First-principles data

[ωB97M-V//ωB97X-D3(BJ)] gaseous HNSi, name: iminosilylene (remark: more diffuse functions might bind the anion more; the ion is at best metastable): silicon 3p content of the orbital containing the added electron in the relaxed negative ion = 80 %, nitrogen 2p content of the orbital containing the added electron in the relaxed negative ion = 9 %, residual weight of the relaxed anion's extra-electron orbital after projecting out the occupied free-atom shells = 9 %, r.m.s. radius of the attached electron's orbital in the geometry-optimised anion = 2.4 Å
[ωB97M-V//ωB97X-D3(BJ)] gaseous SiF2(NMe2), name: (dimethylamido)difluorosilicon: silicon 3p content of the orbital containing the added electron in the relaxed negative ion = 39 %, silicon 3s content of the orbital containing the added electron in the relaxed negative ion = 34 %, fluorine 2p content of the orbital containing the added electron in the relaxed negative ion = 11 %, nitrogen 2p content of the orbital containing the added electron in the relaxed negative ion = 4 %, residual weight of the relaxed anion's extra-electron orbital after projecting out the occupied free-atom shells = 4 %, r.m.s. radius of the attached electron's orbital in the geometry-optimised anion = 1.7 Å
[ωB97M-V//ωB97X-D3(BJ)] gaseous SiF(NH2)2, name: diamidofluorosilicon: silicon 3p content of the orbital containing the added electron in the relaxed negative ion = 44 %, silicon 3s content of the orbital containing the added electron in the relaxed negative ion = 30 %, hydrogen 1s content of the orbital containing the added electron in the relaxed negative ion = 7 %, nitrogen 2p content of the orbital containing the added electron in the relaxed negative ion = 6 %, fluorine 2p content of the orbital containing the added electron in the relaxed negative ion = 6 %, residual weight of the relaxed anion's extra-electron orbital after projecting out the occupied free-atom shells = 5 %
[ωB97M-V//ωB97X-D3(BJ)] gaseous SiMe2(CF3), name: dimethyl(trifluoromethyl)silicon: silicon 3p content of the orbital containing the added electron in the relaxed negative ion = 60 %, silicon 3s content of the orbital containing the added electron in the relaxed negative ion = 21 %, hydrogen 1s content of the orbital containing the added electron in the relaxed negative ion = 6 %, carbon 2p content of the orbital containing the added electron in the relaxed negative ion = 6 %, r.m.s. radius of the attached electron's orbital in the geometry-optimised anion = 1.8 Å
[ωB97M-V//ωB97X-D3(BJ)] gaseous SiH2(OtBu), name: (tert-butoxo)dihydridosilicon: silicon 3p content of the orbital containing the added electron in the relaxed negative ion = 64 %, silicon 3s content of the orbital containing the added electron in the relaxed negative ion = 20 %, hydrogen 1s content of the orbital containing the added electron in the relaxed negative ion = 10 %, r.m.s. radius of the attached electron's orbital in the geometry-optimised anion = 1.8 Å
[ωB97M-V//ωB97X-D3(BJ)] gaseous SiF2(NiPr2), name: (diisopropylamido)difluorosilicon: silicon 3p content of the orbital containing the added electron in the relaxed negative ion = 39 %, silicon 3s content of the orbital containing the added electron in the relaxed negative ion = 33 %, fluorine 2p content of the orbital containing the added electron in the relaxed negative ion = 11 %, nitrogen 2p content of the orbital containing the added electron in the relaxed negative ion = 5 %, residual weight of the relaxed anion's extra-electron orbital after projecting out the occupied free-atom shells = 4 %, r.m.s. radius of the attached electron's orbital in the geometry-optimised anion = 1.8 Å
[ωB97M-V//ωB97X-D3(BJ)] gaseous Si(O)MeCl, name: chloro(methyl)oxosilicon: silicon 3p content of the orbital containing the added electron in the relaxed negative ion = 32 %, silicon 3s content of the orbital containing the added electron in the relaxed negative ion = 20 %, oxygen 2p content of the orbital containing the added electron in the relaxed negative ion = 19 %, chlorine 3p content of the orbital containing the added electron in the relaxed negative ion = 7 %, carbon 2p content of the orbital containing the added electron in the relaxed negative ion = 5 %, residual weight of the relaxed anion's extra-electron orbital after projecting out the occupied free-atom shells = 10 %
[ωB97M-V//ωB97X-D3(BJ)] gaseous Si(OEt), name: ethoxosilicon: silicon 3p content of the orbital containing the added electron in the relaxed negative ion = 88 %, oxygen 2p content of the orbital containing the added electron in the relaxed negative ion = 8 %, residual weight of the relaxed anion's extra-electron orbital after projecting out the occupied free-atom shells = 4 %, r.m.s. radius of the attached electron's orbital in the geometry-optimised anion = 2.2 Å
[ωB97M-V//ωB97X-D3(BJ)] gaseous SiH2, name: silylene: silicon 3p content of the orbital containing the added electron in the relaxed negative ion = 99 %, r.m.s. radius of the attached electron's orbital in the geometry-optimised anion = 2.0 Å
[ωB97M-V//ωB97X-D3(BJ)] gaseous Si(tBu)Cl2, name: (tert-butyl)dichlorosilicon: silicon 3p content of the orbital containing the added electron in the relaxed negative ion = 43 %, silicon 3s content of the orbital containing the added electron in the relaxed negative ion = 22 %, chlorine 3p content of the orbital containing the added electron in the relaxed negative ion = 16 %, carbon 2p content of the orbital containing the added electron in the relaxed negative ion = 12 %, r.m.s. radius of the attached electron's orbital in the geometry-optimised anion = 2.0 Å
[ωB97M-V//ωB97X-D3(BJ)] gaseous Si3Cl8, name: octachlorotrisilane: silicon 3p content of the orbital containing the added electron in the relaxed negative ion = 37 %, silicon 3s content of the orbital containing the added electron in the relaxed negative ion = 31 %, chlorine 3p content of the orbital containing the added electron in the relaxed negative ion = 19 %, residual weight of the relaxed anion's extra-electron orbital after projecting out the occupied free-atom shells = 10 %, r.m.s. radius of the attached electron's orbital in the geometry-optimised anion = 2.5 Å